DFT results

| compound | space group | system | theory | photodiode electron mobility μn [cm² V⁻¹ s⁻¹] | hole mobility in the photodiode [cm² V⁻¹ s⁻¹] |
|---|---|---|---|---|---|
| monoclinic BaY2Si3O10 | P21/m | - | AMSET (on r2SCAN's bands) | 26.3 | 0.8 |
| monoclinic Ge3MoO6 | C2/c | - | AMSET (on r2SCAN's bands) | 3.4 | 6.5 |
| ferrielectric copper indium thiophosphate | - | - | AMSET (on r2SCAN's bands) | 62.1 | 13.6 |
| MgIn2SnN4 | I-42m | - | AMSET (on HSE06's bands) | 1864.0 | 73.8 |
| rhombohedral PbBi2Se4 | R-3m | wavelength: 1000, thickness: 2500, diameter: 30, bias: 5, gap: HSE06, bands: semilocal | AMSET (on r2SCAN's bands) | 491.9 | 134.1 |
| monoclinic Cu2ZnSiSe2S2 | C2 | wavelength: 470, thickness: 400, diameter: 20, bias: 0.8, gap: HSE06, bands: semilocal | AMSET (on r2SCAN's bands) | 446.0 | 27.5 |
| monoclinic hexaindium heptasulfide | P21/m | - | AMSET (on HSE06's bands) | 47.7 | 37.0 |
| wurtzite-kesterite Ag2ZnSiS4 | - | - | AMSET (on r2SCAN's bands) | 173.8 | 16.5 |